Computed values

amorphous GaZnO_x (Ga/Zn = 2/1), O atom (bonded to 2 Ga and 1 Zn; 3.83 Å from the defect) at interstitial H (charge -1; as a hydroxyl; nearest metals Ga at 2.5 Å, Ga at 2.5 Å, Zn at 2.9 Å, Ga at 3.0 Å and Ga at 3.2 Å) / r²SCAN (remark: such values missed their lab check; a learned potential made the glass; metals trap two of the electrons, and in HSE06 such forms are almost never as stable as charge +1; includes a lasting rearrangement of the glass) / C_Q (e²qQ/h) of ¹⁷O 4.87 MHz / EFG asymmetry parameter η 0.41